Computed values

- BeHgTe₂ (I4̄2d), temperature: 300, bands: hse06, doping: 18: Boltzmann transport at a constant relaxation time (r2SCAN's bands fitted to HSE06's, with spin-orbit coupling) Seebeck coefficient with 10¹⁸ electrons per cm³ at 300 K from the bands alone -359 μV/K, conductivity mass with 10¹⁸ electrons per cm³ at 300 K 0.21 mₑ, complexity factor with 10¹⁸ electrons per cm³ at 300 K 2.2, peak power factor with electrons at 300 K for 10 fs 15.9 μW/(cm K²), peak power factor with electrons at 300 K for 10 fs along the best axis 22.1 μW/(cm K²), ratio of the best axis's peak power factor with electrons at 300 K to the worst axis's at that doping 6.0